Computed values

- Cu6Ag6RuCo3 in Pm: hybrid DFT (HSE06) (remark: doubtful: it includes the strain energy of another functional's geometry) formation energy 0.20 eV/atom
- Nb4Li4S7O in Cm: SOGGA (remark: doubtful: it includes the strain energy of another functional's geometry) formation energy -1.45 eV/atom
- Mg4CoRh3Si2 in Amm2: DFT (LDA) (remark: doubtful: it includes the strain energy of another functional's geometry) formation energy -0.56 eV/atom
- HgCd5S3Se3 in Cm: DFT (r2SCAN) formation energy -0.67 eV/atom
- GaAlAgLiS4 in I-4: optB88-vdW formation energy -1.07 eV/atom
- diyttrium trisulfide (Y2S3) in Pnma: GAM (remark: doubtful: it includes the strain energy of another functional's geometry) formation energy -1.64 eV/atom; vs observed: Y2S3 (P21/m): formation enthalpy -1180 kJ/mol (298 K)
- Pd3V2 in Cmcm: MS-B86bl (remark: doubtful: it includes the strain energy of another functional's geometry) formation energy -0.24 eV/atom
- PbSnZnCdAs4 in I-4: DFT (r2SCAN) formation energy -0.16 eV/atom
- MoWNb2 in Fm-3m: SevenNet-0 (machine-learned potential) formation energy -0.19 eV/atom
- Ti4Cu2O in Fd-3m: TM (remark: doubtful: it includes the strain energy of another functional's geometry) formation energy -0.92 eV/atom
- diindium selenide (In2Se) in Cmcm: PET-OMat-S (machine-learned potential) formation energy -0.31 eV/atom
- SrMg2Cu2Sn2 in R-3m: DFT (r2SCAN) formation energy -0.34 eV/atom
- Ga6As3P2Sb in Cm: DFT-PBEsol formation energy -0.16 eV/atom
- Zr2B in C2/m: optB88-vdW (remark: doubtful: it includes the strain energy of another functional's geometry) formation energy -0.44 eV/atom
- Al3Y2S6 in C2: PET-MAD-S 1.6 (machine-learned potential) formation energy -1.45 eV/atom
- AgNCS in P21/m: r²SCAN+D3(BJ) formation energy 0.19 eV/atom; vs observed: AgNCS (thiocyanate, C2/c): formation enthalpy 21 kcal/mol (298 K)
- CuFeZr3 in C2/m: DFT-PBEsol formation energy -0.13 eV/atom
- LaMg5Ba4 in P4/mmm: hybrid DFT (HSE06) (remark: doubtful: it includes the strain energy of another functional's geometry) formation energy -0.07 eV/atom
- AlZnV2Ti2C2 in Imm2: MACE-MPA-0 (machine-learned potential) formation energy -0.56 eV/atom
- Al4RuCo5WTi in Pmmm: DFT (r2SCAN) formation energy -0.44 eV/atom
- Pb6MgS7 in C2/m: hybrid DFT (HSE06) formation energy -0.69 eV/atom
- Ca2Ga2O5 in Ima2: N12 (remark: doubtful: it includes the strain energy of another functional's geometry) formation energy -2.40 eV/atom
- Ni4CaGe6 in I-42m: BLYP (remark: doubtful: it includes the strain energy of another functional's geometry) formation energy -0.14 eV/atom
- strontium orthogermanate (Sr2GeO4) in Fddd: DFT (r2SCAN) formation energy -2.73 eV/atom
- Al2Pt3 in P63/mmc: DFT-PBEsol formation energy -0.86 eV/atom
- Cu2MgBa in P63/mmc: SOGGA (remark: doubtful: it includes the strain energy of another functional's geometry) formation energy 0.03 eV/atom
- Cu5Pt6As in Immm: BEEF-vdW (remark: doubtful: it includes the strain energy of another functional's geometry) formation energy -0.15 eV/atom
- Ge3ZnO4 in Pm: MACE-MPA-0 (machine-learned potential) (remark: doubtful: it includes the strain energy of another functional's geometry) formation energy -1.25 eV/atom
- SnGeSSe3 in P21/m: r²SCAN+D3(BJ)-ATM formation energy -0.33 eV/atom
- Sc2Ir in Fd-3m: TPSS (remark: doubtful: it includes the strain energy of another functional's geometry) formation energy -0.73 eV/atom
- IrRhGa8Al2 in I422: SCAN (remark: doubtful: it includes the strain energy of another functional's geometry) formation energy -0.40 eV/atom
- CuCaO2 in Cmmm: hybrid DFT (HSE06) (remark: doubtful: it includes the strain energy of another functional's geometry) formation energy -1.66 eV/atom